Formula	Case	Functional	Remark	Result
rutile TiO2 with 4 Sb for Ti and 1 Ti vacancy in 12 formula units	lowest arrangement found, stress-free, space group Pmm2, the ideal rutile cell's axes a ≤ b	LDA	not checked against measurements; the rutile cell can't hold a distortion that may lower it	lattice parameter a 4.594 angstrom; cell length b 4.594 angstrom; c-axis lattice constant 2.997 angstrom; formula unit volume Vfu 31.63 Å3; max(abs(α − 90°), abs(β − 90°), abs(γ − 90°)) 0.2 °
rock-salt CaO with 8 Zn for Ca in 16 formula units	one quasi-random cell, stress-free, space group P1, pseudocubic axes a ≤ b ≤ c	PBEsol	not checked against measurements	lattice parameter a 4.481 angstrom; cell length b 4.608 angstrom; c-axis lattice constant 4.685 angstrom; formula unit volume Vfu 24.18 Å3; max(abs(α − 90°), abs(β − 90°), abs(γ − 90°)) 0.5 °
Al0.75Sc0.25N:O in the held-flat layered hexagonal structure, O on 6.25% of anion sites, compensating cation vacancies on 2.08% of cation sites	lattice-matched in plane to wurtzite (0001), biaxially strained by +1%, one SQS supercell (Al35Sc12N45O3)	PBEsol	not checked against measurements	lattice parameter a 3.260 angstrom; c-axis lattice parameter 4.402 angstrom
polar o-Hf0.5Zr0.5O2 co-doped on the cation sublattice with Y (9.38%) and V (9.38%)	no applied stress, one SQS realization with cell contents Hf13Zr13Y3V3O64	PBEsol	not checked against measurements; the polar phase is strongly distorted	lattice parameter a 5.313 angstrom; b-axis length 5.034 angstrom; c-axis lattice parameter 5.080 angstrom